compound	functional	remark	result
single Ge adatom on Ge(100)-(2×1), with one H on each dimer atom	r2SCAN+rVV10	this method missed its lab check on barriers; the program warned about an electronic state	hopping diffusion barrier in the second easiest direction 1.394 eV
a single Cl adatom on bare rutile TiO2(110)	HSE06//r2SCAN+rVV10	the same calculation in r2SCAN+rVV10 missed its lab check on barriers; it may desorb before it hops; the program warned about an electronic state; may depend on the cell and k-mesh; depends on the slab's thickness	hopping diffusion barrier in the second easiest direction 0.399 eV
lone H ad-atom on W(100)	r2SCAN+rVV10	this method missed its lab check on barriers; a lower route may have been missed; the slab's magnetism may be an artefact	hopping diffusion barrier in the second easiest direction 0.643 eV
a single W adatom on Cu(110) under 3% of biaxial tension	PBEsol	not checked against measurements; the adatom is metastable, as it's lower once it enters or rearranges the surface; functionals disagree on its spin	hopping diffusion barrier in the second easiest direction 1.965 eV; barrier for exchange with a surface atom 0.125 eV
isolated Fe adatom on H-terminated Si(100)-(2×1) (one H per dimer atom)	rev-vdW-DF2	the same calculation in r2SCAN+rVV10 missed its lab check on barriers; the adatom is metastable, as it's lower once it enters or rearranges the surface; it may sink or react before it hops; it lies within the top layers, so is no ordinary adatom	hopping diffusion barrier in the second easiest direction 1.446 eV
single Y adatom on clean NiSi(010) (Pnma setting with b as the shortest axis)	r2SCAN+rVV10	this method missed its lab check on barriers; the adatom is metastable, as it's lower once it enters or rearranges the surface; it may sink or react before it hops; probably depends on the cell's size; the thin slab distorts; the surface is metastable, as it has a lower form	hopping diffusion barrier in the second easiest direction 1.470 eV